Calculated properties

low-density a-InGaZnO4 (ρ = 5.24 g/cm³), Ga atom (bonded to 5 O; 3.59 Å from the defect) at interstitial H (charge -1; as a hydroxyl; nearest metals Zn at 2.4 Å, In at 2.7 Å, Zn at 2.8 Å, In at 2.9 Å and In at 2.9 Å)
functional: r²SCAN
remark: not checked against measurements; a learned potential made the glass; it may ionize in a larger cell; metals trap two of the electrons, and in HSE06 such forms are almost never as stable as charge +1; without the cell's charged background, about 0.2 eV higher per unit of positive charge; with the core hole its sign may differ
initial-state Ga 1s core-level binding energy shift relative to the Ga average in the defect-free film: 0.47 eV
initial-state gallium 1s core-electron binding energy minus that of the same atom without the defect: 0.01 eV